Calculated properties

trigonal SiO<sub>2</sub> (11-20) (space group P3<sub>1</sub>21, No. 152), α-quartz structure, 17.2 Å slab, relaxed in the 1×1 cell, a corrugated cut whose sides interlock by 1.41 Å, with O outermost on both sides, on one of the slab's two faces, for the O atom 2.36 Å below the outermost atom by r²SCAN (remark: may depend on the slab's thickness; the slab may have begun to change phase, so it may depend on the thickness; the clean faces are a reconstruction, which may need heat to form) => outward displacement from the bulk site -1.13 Å, lateral displacement from the bulk site 1.66 Å, Bader charge -1.65 e, shortest O-Si distance 1.646 Å
hexagonal TaN (10-11) (space group P-62m, No. 189), ε-phase structure, 17.1 Å slab, relaxed in the 1×1 cell, cut between atomic planes 0.53 Å apart, with N outermost on both sides, for the Ta atom 1.21 Å below the outermost atom by r²SCAN (remark: r2SCAN probably overstates the clean faces' magnetism) => outward displacement from the bulk site 0.05 Å, lateral displacement from the bulk site 0.08 Å, Bader charge 1.67 e, shortest Ta-N distance 2.08 Å